Calculated properties

At the r2SCAN on r2SCAN+rVV10 geometries level, an isolated slab with 6 metal-atom layers built from bulk P21/c Hf0.5Zr0.5O2 in the (010) orientation (hafnium planes alternating with zirconium planes, each surface having 2 oxygen atom(s) per 27 Å² cell replaced with 2 fluorine atoms apiece) (remark: not checked against measurements) shows a magnitude of the difference between its faces' vacuum levels of 0.83 eV. At the r2SCAN on r2SCAN+rVV10 geometries level, a free-standing (111) film of 5 cation layers cut from cubic (Fm-3m) HfO2 (with 2 H2O taken up on each face per 44 Å² cell) (remark: not checked against measurements; the film left that phase as it relaxed, and what it became depends on the search; sensitive to the arrangement of H) shows a magnitude of the difference between its faces' vacuum levels of 0.93 eV. At the r2SCAN+rVV10 level, a free-standing GeO2(001) thin film (rutile, P42/mnm, 10 cation layers) (2×2 slab, coverage of 4 HF per 78 Å² on each face) (remark: not checked against measurements; sensitive to the arrangement of H) shows a magnitude of the difference between its faces' vacuum levels of 0.00 eV and a change in ionisation energy from the bare film (from the bulk band edge, mean of both faces) of 0.57 eV. At the PBEsol on r2SCAN+rVV10 geometries level, a freestanding (100)-oriented film of TiO2 in the α-PbO2 structure (Pbcn, 6 cation layers thick) (indices for (a, b, c) = (4.5, 5.5, 4.9) Å, 1 H2O(ads) per 27 Å² on each side) (remark: not checked against measurements; sensitive to the arrangement of H) shows a magnitude of the difference between its faces' vacuum levels of 0.00 eV. At the r2SCAN+rVV10 level, the 10-cation-layer free-standing (110) slab of NaCl-type GaN (Fm-3m) (2×2 slab, coverage of 3 H2O per 50 Å² on each face) (remark: not checked against measurements; the film's outer layers changed phase; sensitive to the arrangement of H) shows a magnitude of the difference between its faces' vacuum levels of 0.01 eV. At the r2SCAN on r2SCAN+rVV10 geometries level, a substrate-free film with 6 layers of cations cut parallel to (-201) from a theta-phase Al2O3 crystal (C2/m) (indices based on a 11.8 × 2.9 × 5.6 Å unit cell, 2×1 supercell, coverage of 4 H2O per 41 Å² on each side) (remark: not checked against measurements; some molecules are loosely bound and turn easily; sensitive to the arrangement of H) shows a magnitude of the difference between its faces' vacuum levels of 0.00 eV. According to PBEsol on r2SCAN+rVV10 geometries, an unsupported (10-10) film of hexagonal (P-3m1) La2O3, 4 cation layers thick (indices based on a 3.9 × 3.9 × 6.1 Å unit cell, 2×1 supercell, coverage of 2 H2O per 48 Å² on each side) (remark: not checked against measurements; sensitive to the arrangement of H) has a magnitude of the difference between its faces' vacuum levels of 0.24 eV. According to HSE06 on r2SCAN+rVV10 geometries, a free-standing (110) slab of tetragonal (P42/nmc) ZrO2 with 6 cation layers (indices for (a, b, c) = (3.6, 3.6, 5.2) Å, 1 HCl(ads) per 26 Å² on each side) (remark: not checked against measurements; it may have no barrier to the lower form; sensitive to the arrangement of H; only metastable) has a magnitude of the difference between its faces' vacuum levels of 0.14 eV.